compound, case, theory, remark, result
(0001) surface of β-Si₃N₄ bearing 6.0 NH₂ and 6.0 NH per square nanometer, "band of the N-H stretch of weakly hydrogen-bonded NH bonded to two Si (one mode per cell) at the reacting site after the step Ru(dmbd)(CO)3 → Ru(dmbd)(CO)2* + CO (dmbd = 2,3-dimethylbutadiene), lateral cell size 1.5 nm²", r²SCAN+rVV10, not checked against measurements; the product may have lower forms, surface-normal component of the infrared intensity per cell 5.6 km/mol
InAlP₂ (P-4m2) with a substitutional Cd concentration of 3.4×10²⁰/cm³ (3.12% of In lattice sites), "neutral dopants arranged periodically in an ordered alloy, fixed undoped r2SCAN cell, without spin-orbit interaction", r2SCAN, not checked against measurements, "energy of the conduction valley at 0.21 along Γ→Z above the CBM, undoped host 0.133 eV; doping-induced change in the separation from the CB minimum of the conduction valley at 0.21 along Γ→Z 0.000 eV; energy of the R conduction valley above the CBM, undoped host 0.264 eV; shift on doping of the R conduction valley relative to the conduction band minimum 0.000 eV"
fluorinated hexagonal wurtzite (P6_3mc) ZnO(101̄0) with 11.9 F/nm², "ligand transfer F* + AlF(CH3)2 → CH3* + AlF2(CH3), which hands CH3 to a top Zn atom (originally bonded to 4 F and 1 O), lateral cell area of 1.34 nm²", HSE06-D3(BJ)//r²SCAN+rVV10, "not checked against measurements; the surface is metastable, as it has a lower form", "energy of the most stable bound state found, relative to the separated reactants -2.45 eV; E(separated products) − E(most strongly bound state found) 2.04 eV"
decomposition of surface-bound CH₃C(CH₂)(CH₃)N to surface-bound CH₃C(CH₂)CH₃ and N on Mo(110) with 23.2 coadsorbed B atoms per nm², simulation cell of 1.12 nm² in the surface plane, RPBE//rev-vdW-DF2, not checked against measurements, ΔE_rxn (species adsorbed separately) -0.15 eV
first transition state in the aqueous cleavage of the Ga-N bond of Ga(OH)2(H2O)-NHGa(OH)2(H2O) (a cluster model of GaN) by oxalic acid, "3 further explicit waters, etchant at 1 mol/L, a path on which the metal first binds the new group; at this point: Ga-O forms and H transfer", ωB97M-V/SMD//B3LYP-D4, -, Ga–N(leaving group) Wiberg bond index 0.50; q_IAO(central Ga) 1.27 e; IAO atomic charge on the departing N atom -0.93 e; Wiberg bond index (WBI) for the incipient Ga–O bond 0.25
a-Ga-Zn-O (cation ratio Ga:Zn = 1:2), "O atom (neighbours Ga at 1.88 Å (which has 4 O), Zn at 1.95 Å (4 O), Zn at 1.99 Å (4 O)), defect-free quenched configuration #2, spectral broadening 1 eV, measured ZnO peak used as the energy calibration standard", r²SCAN with a full core hole, not checked against measurements; a learned potential made the glass, cross section at the 1st of 4 maxima in the O K-edge NEXAFS spectrum 1.01 Mb; O K-edge XAS peak cross-section (peak 2 of 4) 0.90 Mb; maximum cross-section of the 3rd of 4 peaks in the O K-edge absorption spectrum 0.39 Mb; peak absorption cross section σ_peak at the oxygen K edge (4th peak out of 4) 0.42 Mb
non-crystalline Ga₂O₃, "O atom (bonded to 3 Ga; 3.63 Å from the defect) at interstitial H (charge -1; as a hydroxyl; nearest metals Ga at 2.3 Å, Ga at 2.3 Å, Ga at 2.4 Å, Ga at 2.5 Å and Ga at 2.9 Å)", r2SCAN, such values missed their lab check; a learned potential made the glass; metals trap two of the electrons; includes a lasting rearrangement of the glass, ¹⁷O QCC (C_Q) 5.60 MHz; electric-field-gradient (EFG) asymmetry η 0.25
CoCp(CO)2 adsorbed on Co/Si-terminated CoSi(100) precovered with 1.9 (Cp) per nm², simulation cell of 1.56 nm² in the surface plane, rev-vdW-DF2, an adsorbed state may be short-lived, smallest bond length between Co of the adsorbate and Si of the surface 2.32 angstrom; shortest bond from adsorbate Co to surface Co 2.59 angstrom; smallest bond length between C of the adsorbate and Co of the surface 1.84 angstrom; smallest bond length between C of the adsorbate and Si of the surface 2.13 angstrom; smallest bond length between O of the adsorbate and Co of the surface 2.08 angstrom; length of the longest Co-C bond within the adsorbed species 2.14 angstrom